Computed values

triclinic C₁₆H₁₅N₃S₂ in P1̄, triclinic by r2SCAN+rVV10 → mean Bader basin volume (C) 10.5 Å³, mean Bader basin volume (H) 6.4 Å³, mean Bader basin volume (N) 14.2 Å³, mean Bader basin volume (S) 26.9 Å³
monoclinic C₁₅H₁₅NO in P2₁, monoclinic by r2SCAN+rVV10 → mean Bader basin volume (C) 10.6 Å³, mean Bader basin volume (H) 6.1 Å³, mean Bader basin volume (O) 15.0 Å³, mean Bader basin volume (N) 13.9 Å³